formula, case, functional, remark, ΔETS relative to the clean surface (gas-phase reference for both) [eV]
decomposition of adsorbed SiCl₄ to adsorbed SiCl₃ and adsorbed Cl on silicon-terminated tetragonal WSi₂(112) with 8.0 preadsorbed chlorine atoms per square nanometer, 1.24 nm² of surface per periodic cell, RPBE//rev-vdW-DF2, "the layer has a lower arrangement that the search missed; the barrier may be too high, as the path starts above the reactants' lowest state; the surface itself rearranges; the layer rearranges into a higher form than its reference, and a lower one may exist; may include a further rebuilding of the surface; the clean surface's value is doubtful; it binds differently on the clean surface", 3.72
the reaction Co(iPr-dad)2* → Co(CH3CH(CH3)NCHCNCH(CH3)CH3)(iPr-dad)* + H* on Si-terminated CoSi2(111) precovered with 4.0 CH3 per nm², "1.49 nm² cell, iPr-dad: 1,4-diisopropyl-1,4-diazabutadiene", RPBE//rev-vdW-DF2, "the layer rearranges into a higher form than its reference, and a lower one may exist", 0.76
reaction Al(CH₃)₃* → Al(CH₃)₂* + CH₃* on Al/Co-terminated CoAl(110) precovered with 6.6 Cl per nm², 0.91 nm² of surface per periodic cell, RPBE//rev-vdW-DF2, "the saddle has no imaginary mode on a rigid slab; the layer rearranges into a higher form than its reference, and a lower one may exist; it binds differently on the clean surface; DFT didn't follow the whole path; the clean surface's value is doubtful", 1.41
"HCOOH(a) → CHOH(a) + O(a) on Ru(0001) precovered with 1.3 2,3-dimethylbutadiene/nm²", "1.59 nm² cell, dmbd: 2,3-dimethylbutadiene", optB88-vdW//rev-vdW-DF2, the same calculation in rev-vdW-DF2 missed its lab check on clean surfaces' barriers; the clean surface's cell may differ in width, -0.02
"SiH₃N(CH₃)₂* → N(CH₃)₂* + SiH₃* on I-precovered, Si-terminated Mo₃Si(110) (5.9 I/nm²)", 1.35 nm² of surface per periodic cell, rev-vdW-DF2, "this method missed its lab check on clean surfaces' barriers; the layer rearranges into a higher form than its reference, and a lower one may exist; it binds differently on the clean surface", 2.57
MoO₂F₂* → MoOF₂* + O* on Mo(110) precovered with 10.7 CO/nm², 1.12 nm² of surface per periodic cell, optB88-vdW//rev-vdW-DF2, "the same calculation in rev-vdW-DF2 missed its lab check on clean surfaces' barriers; the layer rearranges into a higher form than its reference, and a lower one may exist; the clean surface was searched harder than the layer", 2.77
reaction Al(CH3)3* → Al(CH3)2* + CH3* on Al/Ni-terminated NiAl(110) precovered with 1.2 dmap per nm², "1.64 nm² cell, dmap: 1-dimethylamino-2-propoxide", RPBE//rev-vdW-DF2, "counts from the reactant's rearranged layer; the top may be too high, as its layer is in a higher form than the reactant's; the search may have missed a lower arrangement of the layer; it binds differently on the clean surface; the clean surface's cell may differ in width", 0.54
reaction CH3OH* → CH3* + OH* on Ir(111) precovered with 1.9 hfac per nm², "1.61 nm² cell, hfac: hexafluoroacetylacetonate", optB88-vdW//rev-vdW-DF2, the same calculation in rev-vdW-DF2 missed its lab check on clean surfaces' barriers; the clean surface's cell may differ in width, -0.26